First-principles data

formula; system; theory; length of the shortest titanium–nitrogen bond [Å]; maximum bond distance r_max(Ti–N) [Å]; Ti–C bond length to the adsorbate [Å]
bare TiN(100); "surface Ti atom (bonded to 5 N, and to C of the adsorbate; 0.1 Å below the adsorbate-free surface's top heavy atom; one of 2 alike) beside intact adsorbed benzaldehyde, coverage 0.86 per nm²"; r2SCAN+rVV10; 2.05; 2.13; 2.62